Computed values

| crystal | system | theory | remark | nuclear quadrupole coupling constant C_Q of ¹⁷O [MHz] |
|---|---|---|---|---|
| amorphous 4:1:1 indium-gallium-zinc oxide | O atom (bonded to 3 In and 1 Zn at 1.99 to 2.17 Å), defect-free quenched configuration #5 | r2SCAN with semicore states | such values missed their lab check; a learned potential made the glass | -1.37 |